{"compound": "amorphous InGaZnO_x (In/Ga/Zn molar ratio 1/4/1)", "system": "O atom (of a hydroxyl; neighbours Ga at 1.88 Å (which has 4 O), In at 2.10 Å (6 O); H at 0.974 Å; 0.97 Å from the defect) at interstitial H (charge -1; as a hydroxyl; nearest metals Ga at 2.5 Å, Ga at 2.6 Å, In at 2.8 Å, Ga at 2.8 Å and Ga at 3.6 Å)", "method": "r²SCAN", "remark": "not checked against measurements; a learned potential made the glass; metals trap two of the electrons, and in HSE06 such forms are almost never as stable as charge +1; without the cell's charged background, about 0.2 eV higher per unit of positive charge; with the core hole its sign may differ", "initial-state ΔBE(O 1s) vs. the O mean in the defect-free film [eV]": 0.31, "defect-induced initial-state shift in the O 1s binding energy of the same atom [eV]": 0.54}
{"compound": "single GeSe sheet adopting the SnS crystal structure", "system": "at +4% biaxial strain, in a form that is relaxed from a start with the two planes slid opposite ways, and the metals close together between the chalcogens, on the polar form's lattice", "method": "r²SCAN", "remark": "not checked against measurements", "energy relative to the polar phase [meV per 4-atom cell]": -23.29}
{"compound": "aminosilane (CH3)3Si-N(CH3)2 on an otherwise adsorbate-free Au(111) facet", "system": "adsorbed without dissociation, 0.86/nm²", "method": "rev-vdW-DF2", "remark": "the same calculation in r2SCAN+rVV10 missed its lab check; the real surface's reconstruction is left out", "adsorption energy, defined as E(adsorbate/surface) − E(surface) − E(free adsorbate) [eV]": -0.80}
{"compound": "amorphous indium zinc oxide with an atomic In:Zn ratio of 1:2", "system": "Zn atom (bonded to 4 O; 2.74 Å from the defect) at an O vacancy (charge 0; the missing O was bonded to 2 In and 2 Zn; nearest metals Zn at 1.7 Å, In at 2.1 Å, In at 2.1 Å, Zn at 2.7 Å and Zn at 3.3 Å)", "method": "HSE06 on r2SCAN geometries", "remark": "such values missed their lab check; a learned potential made the glass; it may ionize in a larger cell", "QCC C_Q for Zn-67 [MHz]": 26.6}
{"compound": "bare Ta(110)", "system": "ordered monolayer of the carboxylic acid C19H38O2 (R-COOH → RCOO* + ½ H2, R = octadecyl), 5.21 molecules per nm², 2 per cell", "method": "BEEF-vdW on rev-vdW-DF2 geometries", "remark": "this kind of calculation missed its lab check; such changes were mostly too negative; a carboxylate has bent over, and binds through its carbon too", "change in work function after coating (Δφ) [eV]": -1.27}
{"compound": "amorphous SiO2 with 4.1 OH/nm²", "system": "reaction O-H* + O-VOCl2* → (O)2VOCl* + HCl (later ligand exchange; following O-H* + VOCl3 → O-VOCl2* + HCl; the grafted V is bonded to one O of the surface), slab model with a 1.45 nm² lateral cell", "method": "transition-state theory on rev-vdW-DF2//r2SCAN+rVV10", "remark": "r2SCAN+rVV10 missed its lab check on barriers; one patch of a glass that a learned potential made", "log₁₀ of the first-order rate constant for crossing the barrier from the start of the path, in s⁻¹, at 100 °C": 4.5, "log₁₀ of the first-order rate constant for crossing the barrier from the start of the path, in s⁻¹, at 200 °C": 6.0, "log₁₀ of the first-order rate constant for crossing the barrier from the start of the path, in s⁻¹, at 300 °C": 6.9, "log₁₀ of the first-order rate constant for crossing the barrier from the start of the path, in s⁻¹, at 400 °C": 7.6}
{"compound": "amorphous InGaZnO_x (In/Ga/Zn molar ratio 3/2/1)", "system": "H atom (neighbours In at 1.69 Å (which has 4 O); nearest O at 2.07 and 2.71 Å) at an O vacancy holding one H (charge -1; as H on metal; the missing O was bonded to 2 In and 2 Ga; nearest metals Ga at 1.6 Å, Ga at 1.7 Å, In at 2.5 Å, In at 2.9 Å and In at 3.5 Å)", "method": "LAK on r2SCAN geometries", "remark": "such values missed their lab check, which had only other elements; a learned potential made the glass; metals trap two of the electrons, and in HSE06 such forms are almost never as stable as charge +1; includes a lasting rearrangement of the glass", "²H QCC (C_Q) [MHz]": 0.072, "η (EFG)": 0.07}
{"compound": "otherwise H-terminated Si(110)", "system": "reaction Ge2H5* + H* → GeH2* + GeH4(g) (elimination from an adsorbed fragment; the group's GeH3 leaves with the other site's H, and its Ge atom bonds to that site) at two bonded surface atoms (Ge-Ge2H5 and Ge-H), simulation box cross-sectional area: 1.25 nm2", "method": "r2SCAN+rVV10", "remark": "not checked against measurements", "ΔE_rxn (to separated products) [eV]": 1.76, "E_adsorbed products − E_reactants, before desorption [eV]": 1.59, "gaseous product desorption energy [eV]": 0.17}
{"compound": "cubic As1 B1", "space_group": "F-43m, No. 216", "system": "interstitial O at the As core of the 30° Shockley partial, Burgers vector 1/6⟨112⟩, line along ⟨110⟩, glide plane (111), core structure: glide set, with its core atoms paired along the line, one defect per 13.5 Å of line", "method": "r²SCAN", "remark": "this method missed its lab check in Si", "segregation energy to the dislocation with EF at VBM + 0.11 eV, sign chosen so that positive means attraction [eV]": 1.77, "segregation energy to the dislocation with EF at VBM + 0.7 eV, sign chosen so that positive means attraction [eV]": 1.77}
{"compound": "am-Al2O3 with 7.2 F per nm² of surface", "system": "ligand transfer F* + AlCl3 → Cl* + AlFCl2, which hands Cl to a top Al atom (originally bonded to 2 O and 2 F), periodic surface cell, 1.11 nm² in area", "method": "transition-state theory on RPBE//r2SCAN+rVV10", "remark": "r2SCAN+rVV10 missed its lab check on barriers; one patch of a glass that a learned potential made; the barrier may be largely the molecule's release from another site; the products lie above the transition state; the surface is metastable, as it has a lower form", "common logarithm of the elementary-step rate constant in s⁻¹ at 150 °C, referenced to the adsorbed state": 1.7, "common logarithm of the elementary-step rate constant in s⁻¹ at 250 °C, referenced to the adsorbed state": 3.8, "common logarithm of the elementary-step rate constant in s⁻¹ at 350 °C, referenced to the adsorbed state": 5.1}
{"compound": "t-ZrO2 (101) slab in vacuum (P42/nmc, 6 cation layers)", "system": "indexed on a 3.6 × 3.6 × 5.2 Å cell, with 2 H2O taken up on each face, doped with 2 N for O and 1 O vacancy per 45 Å² cell, dopants in the second cation layer", "method": "one-shot HSE06 on r2SCAN+rVV10 orbitals and geometries", "remark": "the same calculation in r2SCAN+rVV10 missed its lab check; includes a lasting rearrangement of the host", "segregation energy relative to the middle of the film (negative if favorable) [eV per N]": -0.356}
{"compound": "a Ga dangling bond (backed by three N) with Ge in place of the Ga near the interface of SiO2 on the polar faces of Al0.25Ga0.75N", "system": "0.5 Å into the Al0.25Ga0.75N from interface 1, the metal face, (0001), of Al0.25Ga0.75N against SiO2", "method": "HSE", "remark": "one site in one model", "net spin polarization N↑ − N↓ in charge state -1 [μB]": 1, "Ge–N bond length, the shortest bond of the Ge atom, in charge state -1 [angstrom]": 2.043, "IAO charge of the Ge atom, charge state -1 [e]": 0.68, "max. Hirshfeld spin per atom (Ga, q = -1) [μB]": 0.53}